Computed values

Crystal	Theory	Remark	Result
the reaction RhCl(CO)2* → Rh(CO)2* + Cl* on Si-terminated MnP-type RhSi(011) (axes b < a < c)	r2SCAN+rVV10//rev-vdW-DF2	the same calculation in rev-vdW-DF2 missed its lab check; it probably has a faster way to split	forward activation barrier from the adsorbed reactant 0.21 eV; apparent activation barrier, referenced to the gas-phase reactant -3.62 eV
transfer of one CH₃CH(CH₂)CH₃ ligand from adsorbed Rh(CH₃CH(CH₂)CH₃)F₃ onto the Al/Rh-terminated RhAl(110) surface to leave adsorbed RhF₃	rev-vdW-DF2	this method missed its lab check; an earlier saddle may be higher	forward activation barrier from the adsorbed reactant 1.16 eV
CHCHCHCHCHC dissociation into CHCHCHC and C₂H₂ on the Al-terminated (110) surface of γ-TiAl	optB88-vdW//rev-vdW-DF2	the same calculation in rev-vdW-DF2 missed its lab check	forward activation barrier from the adsorbed reactant 0.89 eV
WCl₂* → WCl* + Cl* on the Si-terminated tetragonal WSi₂(112) surface	r2SCAN+rVV10//rev-vdW-DF2	the same calculation in rev-vdW-DF2 missed its lab check	forward activation barrier from the adsorbed reactant 0.02 eV